Calculated properties

[r2SCAN+rVV10+SOC] tetragonal Zn3Pt [P4/mmm, No. 123]: near-Fermi-level density of states (DOS, window half-width ≈ 0.4 eV) = 0.264 states/eV per atom
[r²SCAN] cubic TaSi [P213, No. 198] (remark: without LO-TO splitting): highest optical phonon frequency at Γ = 422 cm⁻¹
[PBEsol] triclinic Al4S2Te3Se [P1, No. 1]: polycrystalline shear modulus in the Voigt-Reuss-Hill approximation = 17.42 GPa, Hill-averaged Young's modulus = 42.75 GPa, ω_max(Γ) of the simulation cell = 467.9 cm⁻¹, enthalpy of mixing ΔH_mix from the Imm2 end members Al2SSe2 and Al2STe2 = 8.148 meV per atom, ν (Hill average) = 0.227, polycrystalline longitudinal elastic wave velocity vl = 3.577 km s⁻¹
[r²SCAN] hexagonal AlGa3Sr2 [P-6m2, No. 187]: a-axis length = 4.344 Å, c-axis lattice parameter = 9.635 Å, calculated density = 4.339 g/cm3, mean nearest-neighbour (NN) spacing = 2.826 Å
[PET-OMat-S (machine-learned potential)] rhombohedral CdPb4Se2Te3 [R3m, No. 160]: lowest zone-centre optic mode frequency (negative when imaginary) = 25.84 cm⁻¹
[MACE-MPA-0 (machine-learned potential)] orthorhombic Ni4Pt4Sr3Ba [Pmm2, No. 25]: B0 = 88 GPa
[r²SCAN] Ti5Pb [Cmmm]: formation energy from the elements = -0.1 eV atom⁻¹
[r²SCAN] trigonal CdNa2S2 [P3m1, No. 156]: hole eff. mass (directional harmonic avg.) = 0.547 m_e
[SevenNet-l3i5 (machine-learned potential)] tetragonal HgNiYSi2 [I-4m2, No. 119]: volume = 18 A^3/atom
[PET-MAD-S 1.6+D3(BJ) (machine-learned potential)] trigonal lithium hexafluorotitanate [P-31m, No. 162]: polycrystalline shear modulus in the Voigt-Reuss-Hill approximation = 45.91 GPa, Hill-averaged Young's modulus = 112.3 GPa, C11 = 115.4 GPa, C12 = 33.03 GPa, C13 = 44.12 GPa, C33 = 140.3 GPa
[HSE06] Ru2CoAl3 [P4/mmm]: formation energy from the elements = -0.7 eV atom⁻¹
[PBEsol] Zn2Cd4SeTe5 [P3m1], +3% biaxial strain in the (0001) plane: calculated minimum direct energy gap = 0.498 eV